{"compound": "Ru", "space_group": "P63/mmc", "system": "(10-12) slab, unreconstructed stepped surface, (10-11) terraces with closely spaced top two planes, edge termination second lowest in PBEsol energy, with 7-fold coordinated Ru as its least coordinated atom", "method": "DFT (PBEsol)", "remark": "not checked against measurements", "γ_surf [J/m^2]": 3.62}
{"compound": "amorphous In-Ga-Zn-O (In:Ga:Zn = 1:3:2)", "system": "O atom (bonded to 1 In and 2 Ga; 3.98 Å from the defect) at an O vacancy (charge +2; the missing O was bonded to 2 In, 1 Ga and 1 Zn; nearest metals In at 2.1 Å, Ga at 2.2 Å, Zn at 2.5 Å, Zn at 3.6 Å and In at 3.6 Å)", "method": "r2SCAN meta-GGA", "remark": "such values missed their lab check; a learned potential made the glass", "C_Q(¹⁷O) [MHz]": 4.19, "electric-field-gradient (EFG) asymmetry η": 0.30}
{"compound": "reaction Al(C2H5)(EtCp)* → Al(EtCp)* + C2H5* on Al/Co-terminated CoAl(110)", "method": "r2SCAN+rVV10//rev-vdW-DF2", "remark": "this method puts whole depositions too far uphill; the program warned about an electronic state; the slab's lower magnetic state isn't used", "energy change of the surface reaction, each species adsorbed on its own [eV]": 0.31}
{"compound": "gas-phase reaction GaI3 + H2S → GaI2(SH) + HI", "method": "ωB97M-V//PBE0-D3(BJ)", "remark": "not checked against measurements", "enthalpy change of the reaction at 298 K [kJ mol⁻¹]": 33.8, "ΔG_rxn at 298 K and 1 bar [kJ mol⁻¹]": 31, "ΔG_rxn at 500 K and 1 bar [kJ mol⁻¹]": 29, "ΔG_rxn at 700 K and 1 bar [kJ mol⁻¹]": 25}
{"compound": "one H sitting in an O vacancy of amorphous Ga-Zn oxide having Ga:Zn = 1:1", "system": "q = +1, d(H–Ga) = 1.60 Å, d(H–Zn) = 1.84 Å, d_min(H···O) = 2.80 Å", "method": "r2SCAN meta-GGA", "remark": "a learned potential made the glass; this method's wavenumbers just missed their lab check", "wavenumber of the stiffest harmonic H mode [1/cm]": 1785, "Bader charge of the hydrogen atom [e]": -0.43}
{"compound": "Cu3Au-type NaPb3", "system": "geometry optimized at the r²SCAN level", "method": "r2SCAN+SOC", "average Fermi velocity [×10⁵ m/s]": 8.38}
{"compound": "NiSi", "space_group": "Pnma", "system": "S trapped at a vacancy of Ni, S next to 4 Si and 1 Ni", "method": "r2SCAN meta-GGA", "remark": "rough, from a coarse k-mesh", "relaxation volume ΔV_rel [Å3]": 10.7}
{"compound": "MgO", "space_group": "Fm-3m", "system": "F on O's site, charge +1, atom: O with 6 Mg at 2.08 to 2.14 Å, 2.9 Å from the defect", "method": "PBEsol ΔSCF on r2SCAN geometries", "remark": "such values missed their lab check", "O 1s core-electron binding energy shift (ΔCEBE) relative to the pristine lattice [eV]": 0.47}
{"compound": "beta-AlLi", "method": "TASK", "remark": "not checked against measurements", "G/A (ballistic) across (001) [×10¹⁵ S/m²]": 0.0657, "G/A (ballistic) across (110) [×10¹⁵ S/m²]": 0.0678, "G/A (ballistic) across (111) [×10¹⁵ S/m²]": 0.0690, "average Sharvin conductance per unit area over all plane orientations [×10¹⁵ S/m²]": 0.0678}
{"compound": "pristine (100) surface of TiN", "system": "reaction InCp → In* + C5H5* (InCp = (cyclopentadienyl)indium), 1.16 nm² of surface per supercell", "method": "RPBE//r2SCAN+rVV10", "remark": "not checked against measurements", "adsorbed-product state energy with respect to the isolated reactants [eV]": 0.52}
{"compound": "an isolated pair of neutral Nb and Ba atoms", "system": "lowest electronic state found, classical scattering by the repulsive part of the potential, by centre-of-mass energy", "method": "scalar-relativistic Hartree-Fock", "remark": "not checked against measurements", "diffusion cross section at 100 eV [Å²]": 5.82, "diffusion cross section at 300 eV [Å²]": 3.66, "diffusion cross section at 1000 eV [Å²]": 1.97, "diffusion cross section at 3000 eV [Å²]": 1.05}
{"compound": "the gas-phase reaction AsH2(vinyl) → AsH + C2H4", "method": "ωB97M(2)//PBE0-D3(BJ)", "remark": "not checked against measurements", "enthalpy change of the reaction at 298 K [kJ mol⁻¹]": 132.6}
{"compound": "rock salt GaN with Zn on 8.33% of the cation sites and Hf on 8.33% of the cation sites", "system": "stress-free, one quasi-random Ga40Zn4Hf4N48 cell", "method": "r2SCAN meta-GGA", "remark": "the same calculation in HSE06 missed its lab check", "theoretical band gap (counting any defect levels) [eV]": 1.30}
{"compound": "layer of O adatoms on the (111) surface of Al3Sc with mixed Al-Sc termination", "system": "slab area 1.16 × 10⁻¹⁴ cm² per cell", "method": "optB88-vdW//rev-vdW-DF2", "remark": "not checked against measurements; lies above a mixture of thinner and denser layers in rev-vdW-DF2", "average formation energy per adsorbate with respect to O2 gas, 3.4 adsorbates/nm² [eV]": -4.81, "average formation energy per adsorbate with respect to O2 gas, 6.9 adsorbates/nm² [eV]": -4.83, "average formation energy per adsorbate with respect to O2 gas, 10.3 adsorbates/nm² [eV]": -4.89}
{"compound": "one F atom replacing one O atom in amorphous Ga-Zn oxide (Ga:Zn atomic ratio 2:1)", "system": "on a threefold-coordinated O site with Ga neighbors at 1.84, 1.86 and 1.87 Å in the pristine host", "method": "HISS", "remark": "a learned potential made the glass; not checked against measurements; one site in one model", "ΔE_rxn of O vacancy filling (½F2 reference, charge 0 → +1, EF = EC, negative when favored) [eV]": -3.74, "ΔE_rxn of O vacancy filling (½F2 reference, charge +2 → +1, EF = EC, negative when favored) [eV]": -6.18}
{"compound": "Cl-terminated Si(001)-(2×1) with one subsurface C atom directly below the reaction site", "system": "reaction SiCl2(g) + Cl* → SiCl3* (insertion in a surface bond) at a surface Si atom, slab model with a 2.36 nm² lateral cell", "method": "rev-vdW-DF2//r2SCAN+rVV10", "remark": "not checked against measurements", "forward reaction barrier from the adsorbed state [eV]": 0.33, "saddle-point energy relative to the separated reactants [eV]": 0.04, "reverse barrier height Eb,rev [eV]": 1.09, "maximum uphill energy along the reaction pathway, from any state to any later one [eV]": 0.33}
{"compound": "an isolated pair of neutral Fe and Hf atoms", "system": "lowest electronic state found, head-on collision, by centre-of-mass energy", "method": "scalar-relativistic CCSD(T)", "remark": "not checked against measurements; lacks spin-orbit coupling, which matters here; less sure, as one determinant describes the pair poorly", "turning-point distance for a collision energy of 1 eV [Å]": 1.598, "turning-point distance for a collision energy of 3 eV [Å]": 1.532, "turning-point distance for a collision energy of 30 eV [Å]": 1.240, "turning-point distance for a collision energy of 100 eV [Å]": 1.030}
{"compound": "the gas-phase protolysis WOF4 + HCl → WOClF3 + HF", "method": "ωB97X-D3(BJ)", "W–F interatomic distance for the bond that reacts in the first reactant [Å]": 1.85, "W–F Mayer bond order in the first reactant (reacting bond)": 1.02, "q_Hirshfeld(W) in the first reactant [e]": 1.01, "bond distance d(H–Cl) (reactant 2, reacting bond) [Å]": 1.28, "second-reactant Mayer bond order for the H–Cl bond that undergoes reaction": 0.99}
{"compound": "electron-impact ion-pair formation from gas-phase TaF5(CO) producing TaF5⁻ and CO⁺", "method": "B2GP-PLYP-D3(BJ)//ωB97X-D3(BJ)", "remark": "not checked against measurements", "thermochemical threshold at 0 K [eV]": 13.36}
{"compound": "amorphous InGaZnO4 of low density (5.53 g/cm³)", "system": "Ga atom (bonded to 4 O and 1 H; to 5 O without the defect; 1.71 Å from the defect) at an O vacancy holding one H (charge -1; as H on metal; the missing O was bonded to 1 In, 1 Ga and 2 Zn; nearest metals Zn at 1.9 Å, Ga at 1.9 Å, In at 2.3 Å, Zn at 2.4 Å and Ga at 3.5 Å)", "method": "r2SCAN meta-GGA", "remark": "not checked against measurements; a learned potential made the glass; it may ionize in a larger cell; metals trap two of the electrons, and in HSE06 such forms are almost never as stable as charge +1; without the cell's charged background, about 0.2 eV higher per unit of positive charge; with the core hole its sign may differ", "initial-state ΔBE(Ga 1s) vs. the Ga mean in the defect-free film [eV]": -0.03, "initial-state contribution to the Ga 1s binding energy shift, referenced to the same atom with no defect present [eV]": -0.11}
{"compound": "surface-bound CH3CCHCCH on silicon-terminated NiSi2(111)", "method": "rev-vdW-DF2", "remark": "this method missed its lab check", "E_f (vs. CH4(g), H2(g)) [eV]": 5.43}
{"compound": "oxygen vacancy near the a-ZrO2/a-Al2O3 interface", "system": "interface 2, depth 1.1 Å into a-Al2O3, CN(Al) = 2, CN(Zr) = 1, Fermi energy at the a-ZrO2 VBM, molecular O2 as reference", "method": "HSE06 hybrid DFT", "remark": "one site in one model; a lower structure may be missing; not checked against measurements", "E_f (q = +2) [eV]": -1.86}
{"compound": "hexagonal La2O3", "system": "La-site Al (Al_La), charge -1, spin 1/2, about Cs symmetry, nucleus: La with 7 O at 2.32 to 2.73 Å, 3.86 Å from the atom with the most spin, mean of 2 alike", "method": "DD-PBE0 on HSE06 geometries", "remark": "the cell is far too small for this state", "spin density integrated over the atom's Voronoi cell [electrons]": 0.005}
{"compound": "Mo(110) (clean surface)", "system": "C atom (bonded to 3 H and Pt) of intact adsorbed Pt(MeCp)Me3, adsorbed at a surface density of 0.89 × 10¹⁴ per cm²", "method": "PBEsol ΔSCF on r2SCAN+rVV10 geometries", "remark": "not checked against measurements; partly dissociated, with a bond stretched by over 18%", "C 1s BE shift (adsorbate-free surface WF added, ref. C bonded to 3 H and Pt in MeCpPtMe3 gas) [eV]": -1.18}